wurtzite tin carbide (11-20) surface (P6_3mc, hexagonal), 7.1 Å film with H-terminated surfaces | PBE+D3(BJ) | ionization potential: 4.71 eV
WMo4 (010) surface (Fmmm, orthorhombic), film thickness 4.4 Å | PET-OMAD-S (machine-learned potential) | surface energy: 2.98 J/m2
Hf2ZrCN2 (P-3m1, trigonal), V_{C}⁰, supercell of 24 atoms | PBE | density of states within about 0.4 eV of the Fermi level: 0.298 states/eV per atom
Ba2SbVO6 (Pm, monoclinic) | r²SCAN | magnetic moment: 0.07 μB/atom
Pt4S4TeSe3, two-dimensional crystal | PET-OMat-S (machine-learned potential) (remark: doubtful: the cell and its end members may not have kept one structure) | energy of mixing from PtSSe and PtSTe as such sheets: -1.285 meV/atom
zinc blende SiGe (110) surface (F-43m, cubic), 3.9 Å film with H-terminated surfaces | PBE+D2 | electron affinity: 2.82 eV
Cd3ZnS4 (P-43m, cubic), V_{Cd}⁰, relative to the pure elements, supercell of 32 atoms | MACE-MPA-0 (machine-learned potential) | formation energy: 2.53 eV
SrCaC2As4 (Pmmm, orthorhombic), La_{Sr}, 1/4 substitution | revPBE | density of states within about 0.4 eV of the Fermi level: 0.244 states/eV per atom
Ba4F4ICl3 (I4mm, tetragonal) | PBEsol | density: 4.888 g/cm³ | mean distance to the nearest neighbour: 2.853 Å | lattice constant a: 6.270 Å | lattice constant c: 14.84 Å | mean distance from I to its 18 nearest neighbours: 3.794 Å | mean distance from Cl to its 18 nearest neighbours: 3.742 Å
MoSiC2 (11-20) surface (R3m, rhombohedral), film thickness 9.3 Å | MACE-MPA-0 (machine-learned potential) | surface energy: 2.01 J/m2
Ga4AsSb3 (Cm), (010) surface, 8.5 Å film | r²SCAN | mean distance to the nearest neighbour: 2.544 Å | distance between the film's outermost nuclei: 7.152 Å | shortest distance between two atoms: 2.431 Å
TiGeSi2N4O2 (P1, triclinic) | PBE | volume: 13.8 Å³/atom
Li9PN2 (R-3m) | r²SCAN+D3(BJ) | formation energy: -0.48 eV/atom
ZrSnSe4, two-dimensional crystal | PBE | work function: 5.96 eV
InSbSTe2 (R3m), sheet, 1 layer | HSE06@PBE (remark: doubtful) | electron affinity: 5.03 eV
Sn3Si5 (P-43m, cubic) | PBEsol | hole mass (harmonic mean over directions): 0.148 m_e | shear modulus (Hill average): 42.18 GPa | Young's modulus (Hill average): 104.7 GPa | highest zone-centre vibration of the computed cell: 428.5 cm⁻¹ | energy of mixing from Si and Sn in the Fd-3m structure: 132.7 meV/atom
rock salt potassium fluoride (001) surface, film thickness 8.1 Å | PBE+D4 | electron affinity: 0.68 eV
VAuZn2 (P4/mmm, tetragonal) | PBEsol | density of states within about 0.2 eV of the Fermi level: 0.598 states/eV per atom | mean Fermi velocity: 4.063 10⁵ m/s
Li8SO3 (Pm-3m, cubic) | r²SCAN | mean electronic relative permittivity: 3.084
Al3S4 (Fd-3m, cubic), V_{S}⁰, supercell of 56 atoms | r²SCAN | density of states within about 0.4 eV of the Fermi level: 0.177 states/eV per atom
Mo3ReSe8 (Pmm2, orthorhombic), Ti_{Mo} (site 1 of 3), 1/6 substitution | PBE+D3(BJ) | density of states within about 0.4 eV of the Fermi level: 0.443 states/eV per atom
FeB4 (Pnnm), (010) surface, 13.2 Å film | PBEsol | work function: 5.76 eV
Ga8Se5S3 (P3m1), neutral Cu interstitial, 48-atom cell, from the pure elements | r²SCAN+D4 | formation energy: 2.20 eV
CaPb3I8 (P-3m1, trigonal), two-dimensional crystal, 2L | LDA | ionization potential: 6.54 eV
MgGeO3 (magnesium metagermanate) (C2/m, monoclinic) | SevenNet-l3i5+D3(BJ) (machine-learned potential) | formation energy: -2.12 eV/atom [experiment: MgGeO3 (phase not stated): formation enthalpy -1208.3 kJ/mol (298 K)]
Nb2S3Se (P3m1), neutral Se vacancy, 24-atom cell | PBE+D3(BJ) | mean outward shift of the defect site's first shell of neighbours: 0.148 Å | largest shift of a host atom: 0.370 Å
Sc3InN4 (R-3m, rhombohedral), C_{N} (next to 3 In and 3 Sc), 1/16 substitution | LDA (remark: doubtful: it includes the strain energy of another functional's geometry) | substitution energy: 4.43 eV
hexagonal gadolinia (0001) surface (P-3m1, trigonal), film thickness 11.5 Å | r²SCAN | ionization potential: 6.05 eV
Mg3Zn2O5 (Immm, orthorhombic), Ga_{Zn}, 1/10 substitution | PBE | computed widest gap near the Fermi level: 2.319 eV | computed gap between filled and empty levels: 0.000 eV
L10 NiPt (P4/mmm) | MACE-MPA-0 (machine-learned potential) | bulk modulus: 223 GPa
PtCuSn2 (P-3m1), (10-10) surface, 10.6 Å film | RPBE (remark: doubtful: the k-mesh, or the interpolation on it, may be too coarse) | density of states within about 0.2 eV of the Fermi level: 0.465 states/eV per atom
In2NP (R3m, rhombohedral), S_{N}, 1/7 substitution | r²SCAN | lattice constant a: 3.915 Å | lattice constant c: 19.19 Å | mean distance from the doped site to its 4 nearest neighbours: 2.672 Å | change in volume per atom: 4.045 %